| Compound | Space group | Functional | Density of states N(E) averaged over approximately EF ± 0.2 eV [states/eV per atom] |
|---|---|---|---|
| WSi2C3 | Imm2, No. 44 | HLE17 | 0.358 |
| ZrTiNb2N4 | P3m1, No. 156 | HSE06 hybrid DFT | 0.216 |